Calculated properties

BaSr2TiO5 (Immm) by r2SCAN → compression modulus 116 GPa
K2NbOF5 (I4) by HSE06 → computed minimum direct band gap 6.64 eV, computed band gap with SOC 6.62 eV